Calculated properties

Crystal	Symmetry	System	Functional	Result
ordered In0.125Al0.875N	Cm	niobium-for-aluminum substitution (NbAl), ordered compound, not a random alloy, Wyckoff site 4b, 4 × N at d_avg = 1.90 Å	DFT (r2SCAN)	Bader charge on Nb for defect charge state q = +2 2.41 e; Bader charge on Nb for defect charge state q = +1 2.08 e; Bader charge on Nb for defect charge state q = 0 1.71 e
ordered In0.25Al0.75As	P-43m	niobium-for-aluminum substitution (NbAl), alloy with an ordered atomic arrangement	DFT (r2SCAN)	Bader charge on Nb for defect charge state q = +2 1.50 e; Bader charge on Nb for defect charge state q = +1 1.39 e; Bader charge on Nb for defect charge state q = 0 1.24 e; Bader charge on Nb for defect charge state q = -1 1.08 e